Calculated properties

1. hydroxylated wurtzite ZnO(0001) surface with 5.6 OH per nm² in bridge sites, surface Zn atom (bonded to H and 3 O; 1.0 Å below the adsorbate-free surface's top heavy atom) beside reacted SiH4 (split into SiH3 (on O) and H (on Zn)), θ = 0.92 nm⁻²: r2SCAN ΔSCF on r2SCAN+rVV10 geometries (remark: its lab check passed, but had no case like this; the slab has an unscreened polarization field; the slab's own field lowers the top's lines by roughly 0.2 eV against the substrate's; other products may be lower) ΔBE(Zn 2p3/2) vs. the substrate peak -0.07 eV, initial-state component of the Zn 2p3/2 binding energy shift with respect to the substrate line 0.08 eV